Q: What does DFT-LDA give for molybdenum replacing aluminum in rock-salt AlN (1 out of 27)?
A: The net μ$_{spin}$ per cell is 3 μB and the maximum site-projected spin moment is 2.462 μB.

Task: estimate the r²SCAN+rVV10 result for iron replacing silicon in orthorhombic Ba$_2$SiO$_4$ (1 out of 4).
Answer: net μ$_{spin}$ per cell 4 μB and maximum site-projected spin moment 2.893 μB

Task: estimate the HLE16 result for gold replacing mercury in rhombohedral RhHgF$_6$ [R$\bar{3}$, No. 148] (1 out of 4).
Answer: net μ$_{spin}$ per cell 4.994 μB and maximum site-projected spin moment 0.728 μB

Q: What does DD-RSH-CAM give for sulfur replacing germanium in antifluorite Mg$_2$Ge (12.5% S doping) (remark: doubtful)?
A: The net μ$_{spin}$ per cell is 0.000 μB.

Q: What does r2SCAN meta-GGA give for a neutral vacancy on the copper sublattice in tetragonal CuCsC$_2$ [P4$_2$/mmc, No. 131] (simulation box of 32 atoms)?
A: The net μ$_{spin}$ per cell is 0.917 μB.

Q: What does DFT (PBEsol) give for rhodium replacing silicon in chalcopyrite CdSiAs$_2$ [I$\bar{4}$2d, No. 122] (1 out of 8) (remark: doubtful)?
A: The net μ$_{spin}$ per cell is 0.403 μB and the maximum site-projected spin moment is 0.131 μB.

Task: estimate the r2SCAN meta-GGA result for copper replacing nickel in tetragonal WNiSr$_2$O$_6$ [I4/m, No. 87] (1 out of 4) (remark: doubtful: two programs disagree under PBEsol).
Answer: net μ$_{spin}$ per cell 5 μB

Task: estimate the DFT (PBEsol) result for Te substituting for Ga in chalcopyrite AgGaS2 [I-42d] (1 in 8) (remark: doubtful).
Answer: net μ$_{spin}$ per cell 0.333 μB and maximum site-projected spin moment 0.074 μB